[PBE] O6 Pb2 Ti1 Zr1 (space group Imm2, orthorhombic), shear strain of +1.5% between the [010] and [001] directions: mean electron effective mass = 0.98 m_e
[HSE06@PBE] Li2 Nb1 O6 Ta1 (space group R3, rhombohedral), ε_biax = +0.75% in the (101̄0) plane: calculated band gap = 6.0 eV